First-principles data

Crystal; System; Method; Remark; Base-10 logarithm of the per-site net rate in s⁻¹ at 150 °C, assuming no competing reactions; Base-10 logarithm of the per-site net rate in s⁻¹ at 250 °C, assuming no competing reactions; Base-10 logarithm of the per-site net rate in s⁻¹ at 350 °C, assuming no competing reactions
a-SiO2 with a surface OH coverage of 4.1 per nm²; "reaction O-H* + HfCl4 → O-HfCl3* + HCl at a full inhibitor layer of (3-aminopropyl)triethoxysilane (bound by APTES + H* → SiC7H18NO2* + C2H6O; 1.4 per nm²), less one molecule per cell,, lateral cell area 1.45 nm², under 10 Pa of gas"; transition-state theory on optB88-vdW//r²SCAN+rVV10; "not checked against measurements; one patch of a glass that a learned potential made; the slab has a lower form; with estimated vibrations"; 3.8; 4.1; 4.1